{"compound": "Ba5Ga4Se10", "space_group": "No. 42", "method": "r2SCAN+rVV10", "hole mass (along c) [m_e]": 1.2, "hole mass (along b) [m_e]": 1.5, "hole mass (along a) [m_e]": 21}